A sheet of ordered MoTeSe0.5S0.5 was studied in LDA (remark: doubtful: it includes the strain energy of another functional's geometry), where its E_mix (reference: Mo2SeS3 and Mo2Te3Se sheets of the same type) equals 1.539 meV per atom.